DFT results

Q: What does r2SCAN give for the V_Si^0 defect (site 2 of 2) in a sheet of SiAs2 (silicon diarsenide) (in the arsenic-rich limit, using a cell of 48 atoms)?
A: The defect formation energy is 2.01 eV.

Task: estimate the PET-MAD-S 1.6 (machine-learned potential) result for the (010) surface plane of AgInTiS3 (Cmcm) (film 7.6 angstroms in thickness).
Answer: surface energy 0.48 J/m²

Task: estimate the HSE06 result for the S_Te defect in a sheet of Zr3Se4Te2 (doped with 16.7% sulfur).
Answer: height between the outermost atoms 3.750 Å, mean distance from the doped site to its 3 nearest neighbours 2.558 Å and change in area per atom -0.907 %

Q: What does PET-MAD-S 1.6 (machine-learned potential) give for BaPd2Au4 (I4/mmm)?
A: The lowest optical phonon at the zone centre (negative if imaginary) is 43.36 cm⁻¹.